First-principles data

formula	case	functional	remark	result
the reaction SiH3* → SiH2* + H* on Mo/Si-terminated tetragonal MoSi2(110)	-	RPBE//rev-vdW-DF2	-	activation energy from the adsorbed reactant 0.23 eV
the reaction Al(N(CH3)2)(Cp)* → Al(Cp)* + N(CH3)2* on Al/Ni-terminated NiAl(110)	-	rev-vdW-DF2	this method missed its lab check	activation energy from the adsorbed reactant 0.70 eV
the reaction Ru(C2H5)Cp(CO)* → Ru(C2H5)(CO)* + (Cp)* on Ru(0001)	-	RPBE//rev-vdW-DF2	DFT didn't follow the whole path	activation energy from the adsorbed reactant 0.68 eV
dissociation of adsorbed CH2N into HCN* and H* on Si-terminated NbSi2(10-12)	-	RPBE//rev-vdW-DF2	the surface itself rearranges	activation energy from the adsorbed reactant 1.21 eV
CH2CHCCH* dissociation to CHCHCCH* + H* at the (211) surface of rhodium	-	RPBE//rev-vdW-DF2	-	activation energy from the adsorbed reactant 0.52 eV; Ea,app (from the gas-phase reactant) -1.94 eV
reaction Ir(acac)(CO)2* → Ir(acac)(CO)* + CO* on Ir(111) precovered with 7.4 Si per nm²	1.61 nm² cell, acac: acetylacetonate	RPBE//rev-vdW-DF2	only an estimate, as no saddle converged	activation energy from the adsorbed reactant 0.56 eV; Ea,app (from the gas-phase reactant) 0.16 eV; ΔΔE_TS (covered − clean, each vs. gas phase) 0.33 eV
loss of one H atom from adsorbed H2O to the Mo(110) surface, leaving OH* and H*, at a CH2CHCH2 precoverage of 2.7 per nm²	1.12 nm² cell	RPBE//rev-vdW-DF2	-	activation energy from the adsorbed reactant 0.40 eV; Ea of the reverse step, with the products adsorbed apart as the reference 1.57 eV; ΔΔE_TS (covered − clean, each vs. gas phase) 0.06 eV
the reaction AlH2Cl* → AlHCl* + H* on Al/Co-terminated CoAl(110)	-	optB88-vdW//rev-vdW-DF2	the same calculation in rev-vdW-DF2 missed its lab check	activation energy from the adsorbed reactant 0.01 eV; Ea,app (from the gas-phase reactant) -3.33 eV
dissociation of adsorbed SiCl3CH2CHCH2 into adsorbed SiCl2CH2CHCH2 and an adsorbed Cl atom on Si-terminated PtSi(011) (axes b < a < c)	-	r2SCAN+rVV10//rev-vdW-DF2	the same calculation in rev-vdW-DF2 missed its lab check	activation energy from the adsorbed reactant 0.96 eV; Ea,app (from the gas-phase reactant) -1.16 eV
Ti(CH2)(CH3)* dissociation to Ti(CH3)* and CH2* on the silicon-terminated (021) surface of C49-phase TiSi2 (a < c < b setting)	-	r2SCAN+rVV10//rev-vdW-DF2	the same calculation in rev-vdW-DF2 missed its lab check	activation energy from the adsorbed reactant 0.94 eV
CH3NHC* dissociation to CH3NC* + H* at the (111) surface of nickel	-	rev-vdW-DF2	this method missed its lab check	activation energy from the adsorbed reactant 1.30 eV
CH2CCH2(ad) → CH2CCH(ad) + H(ad) on β-Mo2N(001) (Mo/N-terminated)	-	optB88-vdW//rev-vdW-DF2	the same calculation in rev-vdW-DF2 missed its lab check	activation energy from the adsorbed reactant 0.54 eV; Ea,app (from the gas-phase reactant) -2.35 eV
*SiBrN(CH3)2 → *SiN(CH3)2 + *Br on t-WSi2(112) (tetragonal phase, Si-terminated)	-	r2SCAN+rVV10//rev-vdW-DF2	the same calculation in rev-vdW-DF2 missed its lab check	activation energy from the adsorbed reactant 0.33 eV
splitting of adsorbed N2H4 into adsorbed NH2NH and one hydrogen adatom on the nitrogen-terminated (10-11) plane of epsilon-phase TaN	-	r2SCAN+rVV10//rev-vdW-DF2	the same calculation in rev-vdW-DF2 missed its lab check	activation energy from the adsorbed reactant 0.54 eV; Ea,app (from the gas-phase reactant) -1.70 eV
dissociation of adsorbed CH2CH into adsorbed C2H2 and an adsorbed H atom on Si-terminated IrSi(011) (axes b < a < c)	-	rev-vdW-DF2	this method missed its lab check	activation energy from the adsorbed reactant 1.05 eV
the reaction CHCC* → CH* + C2* on Al-terminated θ-CuAl2(001)	-	optB88-vdW//rev-vdW-DF2	the same calculation in rev-vdW-DF2 missed its lab check; the surface itself rearranges	activation energy from the adsorbed reactant 1.36 eV